Within r2SCAN+rVV10, C7H9N2NaO6 [P-1] is found to have a ΔEf of -0.58 eV per atom.
A disordered solid solution of Ta0.5V0.5B [Cmcm] was studied in r2SCAN, where its ΔEf equals -0.85 eV per atom.
Within r2SCAN, a disordered solid solution of SrSn0.875Hf0.125O3 [I4/mcm] (remark: The cell didn't keep the structure that is given, since the atoms of one kind of site moved 0.32 Å together, so its values are those of a distorted form) is found to have a ΔEf of -2.63 eV per atom.
A disordered solid solution of AgGaS0.75Te1.25 [I-42d] was studied in r2SCAN+rVV10, where its ΔEf equals -0.39 eV per atom.
A disordered solid solution of Hf0.5Sc0.5Al3 [Pm-3m] was studied in r2SCAN, where its ΔEf equals -0.46 eV per atom.
triclinic TlBr3Cl [P1] was studied in r2SCAN+rVV10, where its ΔEf equals -0.48 eV per atom.
Within r2SCAN, a disordered solid solution of Ca0.25Y0.75PtGe2 [Immm] is found to have a ΔEf of -0.90 eV per atom.
A random alloy of Mo0.5Nb0.5Se2 [R3m] was studied in r2SCAN+rVV10, where its ΔEf equals -0.87 eV per atom.
Within r2SCAN+rVV10, a disordered solid solution of PbS0.622Se0.378 [Fm-3m] is found to have a ΔEf of -0.67 eV per atom.
Within r2SCAN+U, orthorhombic Fe3CaO5 [Cmcm] is found to have a ΔEf of -2.03 eV per atom.
Ta4AlC3 [P63/mmc] was studied in r2SCAN, where its ΔEf equals -0.59 eV per atom.
A random alloy of Zr0.5Y0.5N [Fm-3m] was studied in r2SCAN, where its ΔEf equals -1.95 eV per atom.